Simulation summary

Compound	Symmetry	Case	Method	Remark	Result
Lu₅OSn₃	Fmmm, orthorhombic	-	SOGGA	-	D(E) averaged from about 0.4 eV below to about 0.4 eV above EF 0.580 states/eV per atom
HfSi2	-	(0001) film, about 11 Å thick, with V for the outermost Hf	DFT-PBEsol	-	average nearest-neighbor distance ⟨dNN⟩ 2.519 angstrom; thickness between the outermost atoms 8.859 angstrom; minimum distance d_min from a substitution site to any atom in the rest of the slab 2.437 angstrom
thortveitite-type O₇Sc₂Si₂	-	Si-site vanadium, 1/8 substitution	DFT-r2SCAN	doubtful	calculated max. energy gap near EF 2.674 eV
Pd6SnSb2	P-62m	neutral Pd vacancy (12-fold site), 27-atom cell, from the pure elements	SevenNet-l3i5 (machine-learned potential)	-	formation enthalpy 0.77 eV
Ba₂Na₂O₂S₄U	P1̄, triclinic	Na-site Cd (CdNa), x_Cd = 16.7%	DFT-PBEsol	-	total magnetic moment per cell 1 μ_B; maximum local spin moment 0.435 μ_B
CaSiZn	P6₃/mmc, hexagonal	Si-site Sn (SnSi), x_Sn = 25%	DFT-PBEsol	-	D(E) averaged from about 0.4 eV below to about 0.4 eV above EF 0.267 states/eV per atom
SnGe11	Pm	neutral Ge vacancy (site 2 of 11), 24-atom cell	GFN1-xTB (tight binding)	doubtful: a label or description may not fit the structure that was computed	D(E) averaged from about 0.4 eV below to about 0.4 eV above EF 0.311 states/eV per atom
ordered In₀.₇₅Ga₀.₂₅As	R3m, rhombohedral	neutral F at an interstitial site (Fᵢ), 48-atom simulation cell, with respect to the elemental phases	SevenNet-l3i5 (machine-learned potential)	-	formation enthalpy -2.55 eV